Computed values

W2O2ClF5 (C2/m)
functional: LDA
remark: doubtful: it includes the strain energy of another functional's geometry
energy of mixing from WOF3 and WOCl3 in the Cmcm structure: 60.09 meV/atom